Computed values

formula	symmetry	method	oxygen evolution overpotential η [V]
CaCo3V4O12	P1	r2SCAN+U	1.73